Simulation summary

We ran PET-OMAD-S (machine-learned potential) on Ag₅Cu₃ (Amm2, #38) (-1.6% uniaxial strain parallel to [010]) and found that its V/N is 15 Å³/atom.
When Pb₂In₂S₃Po₂ (P-3m1, #164) (under biaxial strain of +0.8% in the (0001) plane) is calculated with r²SCAN+rVV10, the V/N is 29 Å³/atom.